Simulation summary

Task: estimate the r2SCAN+rVV10 result for Pb2YPaS6 [R3].
Answer: distance to the convex hull 28 meV atom⁻¹, cohesion energy 5.06 eV/atom, theoretical density 5.73 g cm⁻³ and formation energy with SOC -1.422 eV/atom

Task: estimate the r2SCAN+rVV10 result for C8H14N4S [P-1].
Answer: mean atoms-in-molecules (AIM) basin volume for C 8.5 Å^3, mean atoms-in-molecules (AIM) basin volume for H 6.3 Å^3, mean atoms-in-molecules (AIM) basin volume for N 12.9 Å^3 and mean atoms-in-molecules (AIM) basin volume for S 30.5 Å^3